Calculated properties

With DFT-PBEsol, we obtain for the solute element In at the (111)-oriented free surface of copper in Fm-3m, No. 225 (surface: vicinal (332) (unreconstructed), step: B (close-packed, triangular microfacet), terrace width: 11.7 Å, coverage: 1 In/7.6 Å of step, configuration: step-attached adatom) a z − z(unrelaxed step edge) of 0.15 angstrom, a lateral offset from the unrelaxed step edge toward the lower terrace of 2.28 angstrom and a shortest In-Cu interatomic distance of 2.66 angstrom.
Calculations on the aqueous oxidation of the Si-H bond of Si(SiH3)3-H (a cluster model of silicon) by H2O2 with H3O⁺ (3 extra explicit H2O, preassociated etchant at 1 mol/L, concerted oxidation) with ωB97M-V/SMD//B3LYP-D4 (remark: this method missed its lab check; probably too high, as this functional overestimates saddles with a long O-O bond) yield a ΔG‡ at 25 °C (maximum rise in G from the reactants or any prior minimum) of 141.4 kJ/mol and a log10 of the pseudo-first-order Eyring rate constant per bond in s⁻¹ at 25 °C and 1 mol/L preassociated etchant of -12.0.
With rev-vdW-DF2, we obtain for an adlayer of MoCp on Mo(321) (slab area 1.67 × 10⁻¹⁴ cm² per cell) (remark: not checked against measurements; at best metastable in rev-vdW-DF2; a forced packing, past saturation) a ΔE_f per adsorbate at 5.4 nm^-2 vs. Mo(s), CH4(g), H2(g), mean of 5.98 eV.
With optB88-vdW//rev-vdW-DF2, we obtain for the reaction 3/2 Mo(s) + MoOCl4(g) → 2 MoCl2(s) + 1/2 MoO2(s) (remark: this method missed its lab check, putting depositions too far uphill) a ZPE-uncorrected reaction energy (electronic energies only) of -3.24 eV, a ΔG_rxn (200 °C, each gas at 1 bar) of -2.06 eV, a ΔG_rxn (300 °C, each gas at 1 bar) of -1.83 eV and a ΔG_rxn (400 °C, each gas at 1 bar) of -1.60 eV.
With DFT-r2SCAN, we obtain for H at an interstitial site in a-In2O3 (average over sites) (remark: a learned potential made the glass; not checked against measurements; the RPA puts such levels lower in energy) a level depth E_C − ε(+1/-1) with charge -1 limited to the hydride form of -1.55 eV.
Calculations on calcium difluoride in Fm-3m, No. 225 (fluorite structure, uniaxial tension along [111], all other stress components relaxed) with DFT-PBEsol (remark: not checked against measurements; in r2SCAN an instability sets in before the peak) yield an engineering strain corresponding to the ideal tensile strength of 15 %.
Calculations on the gas-phase reaction Si(nBu)Cl3 → SiCl3 + nBu with a collision-limit estimate on CCSD(T)//PBE0-D3(BJ) (remark: not checked against measurements) yield a log10 k_∞ (s⁻¹), upper bound, 200 °C of -22.0, a log10 k_∞ (s⁻¹), upper bound, 300 °C of -14.6 and a log10 k_∞ (s⁻¹), upper bound, 400 °C of -9.4.
Calculations on the gas-phase reaction LaCp3(PMe3) → LaCp3 + PMe3 with r2SCAN-D4//PBE0-D3(BJ) (remark: not checked against measurements) yield a bond dissociation enthalpy (BDE) at 298 K of 85.0 kJ/mol.
With ωB97M-V//ωB97X-D3(BJ), we obtain for the gas-phase dipolar dissociation e⁻ + GaH3(OH2) → GaH3⁻ + H2O⁺ + e⁻ (remark: not checked against measurements) an E_th (thermochemical, 0 K) of 12.68 eV.
With r2SCAN+rVV10, we obtain for the reaction Ru(tmm)(CO)3 → Ru(tmm)(CO)2* + CO (Ru(tmm)(CO)3 = tricarbonyl(trimethylenemethane)ruthenium) on hydroxylated m-ZrO2(-111) with 4.5 bridging OH/nm² (1.33 nm² of surface per supercell) a length of the Ru-O bond created by the reaction, measured in the product of 2.18 angstrom.
With DFT-r2SCAN, we obtain for polar orthorhombic Hf0.5Zr0.5O2 (space group 29) with cation-site Ga at 6.25% and compensating O vacancies on 1.56% of the O sublattice ((111) film, 0% biaxial strain, Hf15Zr15Ga2O63 SQS cell, single domain, axis 1 = long axis, axis 3 ∥ P (fluorite reference)) (remark: not checked against measurements) a C44 of 75 GPa, a C55 of 63 GPa and a C66 of 102 GPa.
With DFT-r2SCAN, we obtain for the B–P complex (B_Si–P_Si) in beta-trisilicon tetranitride in P63/m, No. 176 (charge 0, C1 symmetry, local vibrational mode: the 4th highest of 6, mostly of atoms other than the defect's P and B, in a phonon gap) a squared amplitude of the normalised mass-weighted eigenvector on one N atom at a distance of 1.61 Å from the defect B of 0.49, a normalised kinetic energy distribution (KED) weight of the Si atom contributing more to the mode out of 2 nearby of 0.13, a mode kinetic energy fraction on the smaller contributor of 2 nearby Si atoms of 0.08, a squared amplitude of the normalised mass-weighted eigenvector on one N atom at a distance of 1.56 Å from the defect B of 0.05, a squared amplitude of the normalised mass-weighted eigenvector on one N atom at a distance of 1.58 Å from the defect B of 0.05 and a fraction of the mode's kinetic energy localized on the defect's B atom of 0.04.
With DFT-r2SCAN, we obtain for an O atom (bonded to 2 Ga and 1 Zn; 3.06 Å from the defect) at interstitial H (charge -1; as a hydroxyl; nearest metals Zn at 2.2 Å, In at 2.5 Å, In at 2.6 Å, Ga at 2.7 Å and Zn at 2.7 Å) in amorphous In-Ga-Zn oxide (In:Ga:Zn = 2:2:1) (remark: such values missed their lab check; a learned potential made the glass; metals trap two of the electrons, and in HSE06 such forms are almost never as stable as charge +1; includes a lasting rearrangement of the glass) a nuclear quadrupole coupling constant C_Q of ¹⁷O of 4.91 MHz and an asymmetry parameter η of the electric field gradient tensor of 0.60.
With HSE06-D3(BJ)//r2SCAN+rVV10, we obtain for the reaction O-HfBr3* + H2O → O-HfBr2(OH)* + HBr (co-reactant's ligand exchange; following O-H* + HfBr4 → O-HfBr3* + HBr; the grafted Hf is bonded to two O and one OH of the surface) on hydroxylated m-HfO2(-111) with 2.3 terminal and 2.3 bridging OH groups per nm² (slab model with a 1.31 nm² lateral cell) (remark: not checked against measurements) a ΔE_ads before reaction (negative if bound) of -1.66 eV.
With DFT-r2SCAN, we obtain for an O atom (bonded to 3 In; 3.01 Å from the defect) at an O vacancy (charge 0; the missing O was bonded to 2 In and 1 Ga; nearest metals In at 1.5 Å, Ga at 1.9 Å, Zn at 3.0 Å, In at 3.1 Å and Ga at 3.4 Å) in InGaZnO4 (amorphous, low density, 4.75 g/cm³) (remark: not checked against measurements; a learned potential made the glass; includes a lasting rearrangement of the glass; with the core hole its sign may differ) an initial-state O 1s core-level binding energy shift relative to the O average in the defect-free film of -0.36 eV and an O 1s binding energy shift in the initial-state approximation, relative to the same atom without the defect of -0.07 eV.
With PBE0-D3(BJ) on r2SCAN+rVV10 geometries, we obtain for the reaction B-O + H2 → B-H + H-O of one molecule with one B-O bond in B- and P-doped silica glass with B:P:Si = 3:2:14 (simulated as Si28B6P4O75) (attack on B with 3 O ligands, at one bond of length 1.37 Å selected for a low TS, leaving O attached to 1 B and 1 Si at 129° relative to the bond) (remark: barely checked against measurements; the glass is a bond-switching model; probably about 0.2 eV too low, to judge by coupled cluster on molecules; the highest of 2 saddles) a TS energy (relative to the isolated molecule and bare glass) of 1.69 eV and a barrier height from the molecule's lowest-energy configuration adjacent to the bond of 1.34 eV.
Calculations on the gas-phase dissociation SiMe3(NiPr2) → SiMe2(NiPr2) + CH3 with PBE0-D3(BJ)//ωB97X-D3(BJ) (remark: not checked against measurements) yield a bond strength (BDE, 0 K) of 3.69 eV.
Calculations on AlHF2 on Al/Rh-terminated RhAl(110) with detailed balance with unit sticking on rev-vdW-DF2 (remark: this method missed its lab check on binding energies) yield a log₁₀ of the desorption rate coefficient in s⁻¹ at 200 °C of -10.3, a log₁₀ of the desorption rate coefficient in s⁻¹ at 300 °C of -5.6 and a log₁₀ of the desorption rate coefficient in s⁻¹ at 400 °C of -2.3.
Calculations on the surface reaction RuCl4(ads) + AlH2(ads) → AlH2Cl(ads) + RuCl3(ads) on Ru(0001) with rev-vdW-DF2 (remark: this method missed its lab check; further bonds break past the saddle) yield an E_a relative to separately adsorbed reactants of 0.39 eV.
Calculations on the reaction O-H* + butanal → O-(butanal·H)* on a-WO3 surface (4.1 OH nm⁻²) representing the native oxide of tungsten (surface cell area 1.46 nm², p = 10 Pa) with transition-state theory on ωB97M-V//r2SCAN+rVV10 (remark: r2SCAN+rVV10 missed its lab check on sticking probabilities; one patch of a glass that a learned potential made) yield an Arrhenius activation energy referenced to the adsorbed state at 250 °C of 0.67 eV, a log10 k_fwd (k_fwd in s⁻¹, adsorbed reactant) at 250 °C of 5.3, a log10 of the reverse rate constant in s⁻¹ at 250 °C of 11.0 and a log10(forward TOF / s⁻¹) at 250 °C, without the back reaction of 1.4.
Calculations on surface decomposition of MoOI4* to MoI4* + O* on the Si termination of tetragonal-phase MoSi2(112) with harmonic transition-state theory on optB88-vdW//rev-vdW-DF2 (remark: the same calculation in rev-vdW-DF2 missed its lab check on barriers; the surface itself rearranges; an earlier saddle may be higher) yield a decadic logarithm of the forward rate coefficient in s⁻¹ at 200 °C of 9.6, a decadic logarithm of the forward rate coefficient in s⁻¹ at 300 °C of 10.1 and a decadic logarithm of the forward rate coefficient in s⁻¹ at 400 °C of 10.4.
Calculations on the gas-phase reaction SbF3 + H2O → SbF2(OH) + HF with ωB97M(2)//PBE0-D3(BJ) (remark: not checked against measurements; the barrier from the reactants' complex may be much higher) yield a H_TS − ΣH(separated reactants) at 298 K, one step of 31.1 kJ/mol.
Calculations on interstitial C (C_i) in alpha-arsenic(III) selenide (best-case growth conditions for incorporation, μ_C = 0 eV with the elemental standard state as zero) with r2SCAN+rVV10 with HSE06 band edges (remark: a lower state may be missing; an unsure finite-size correction; not checked against measurements) yield an E_form at the VBM (q = +4) of 2.95 eV.
With HISS, we obtain for a Ga dangling bond (backed by three N) with added F near the interface of SiO2 on the polar faces of Al0.25Ga0.75N (0.5 Å from interface 1 on the Al0.25Ga0.75N side, metal-face Al0.25Ga0.75N(0001) in contact with SiO2) (remark: one site in one model; one charge is only metastable; a lower structure may be missing; the passivant doesn't stay bonded at the defect; the defect moves or rebonds away from this site; the same calculation in HSE06 missed its lab check) an energy of the -1/-2 transition level relative to the valence-band edge of Al0.25Ga0.75N of 4.84 eV.